First-principles data

formula & theory & nearest Ag neighbor distance at the minimum-energy binding site [angstrom] & vertical adatom height in the most favourable adsorption site, referenced to the clean surface's outermost atom [angstrom] & Bader charge at the most stable site [e] & abs(ms) of the adatom from Hirshfeld partitioning, lowest-energy adsorption site [Bohr magnetons] & E(hcp) − E(fcc) [eV] \\
\hline
one adsorbed Cu atom on an Ag(111) substrate & r²SCAN+rVV10 & 2.52 & 1.85 & 0.05 & 0.00 & 0.010 \\